Simulation summary

We ran r2SCAN meta-GGA on Er$_{3}$Ni$_{6}$Al$_{2}$ (Im$\bar{3}$m) and found that its colour CIELAB (L*) is 85, its colour CIELAB (a*) is -2, its colour CIELAB (b*) is 11 and its colour CIELAB (C*) is 11.
When Mg$_{3}$In$_{11}$ (Immm) is calculated with r2SCAN meta-GGA, the colour CIELAB (L*) is 94, the colour CIELAB (a*) is 0.00, the colour CIELAB (b*) is 0.00 and the colour CIELAB (C*) is 0.00.
We ran r2SCAN meta-GGA on La2AgSn (Fm-3m) and found that its colour CIELAB (L*) is 77, its colour CIELAB (a*) is -1, its colour CIELAB (b*) is -2 and its colour CIELAB (C*) is 2.
We ran r2SCAN meta-GGA on V$_{3}$Ru$_{5}$ (Pbam) and found that its colour CIELAB (L*) is 85, its colour CIELAB (a*) is 0.00, its colour CIELAB (b*) is -1 and its colour CIELAB (C*) is 1.